Computed values

r²SCAN run on infinite-layer SrFeO2 (P4/mmm) finished: magnetization M = 0.00 μB/atom
HSE06+D3 run on Ag2MgSnTe4 (I-4) finished: magnetization M = 0.00 μB/atom
r²SCAN run on Bi5 Li11 Ti1 (Cm) finished: magnetization M = 0.00 μB/atom
r²SCAN+rVV10 run on Sb(TeO3)Cl (Pnma) finished: magnetization M = 0.00 μB/atom
r²SCAN+rVV10 run on Mg2CdZnS4 (I-42m) finished: magnetization M = 0.00 μB/atom
HSE run on As1 Bi3 Se3 (R3m) finished: magnetization M = 0.00 μB/atom
HSE run on La1 Mg1 O6 Sr1 Ta1 (P21) finished: magnetization M = 0.00 μB/atom
r²SCAN0 run on 2H-copper aluminum oxide (P63/mmc) finished: magnetization M = 0.00 μB/atom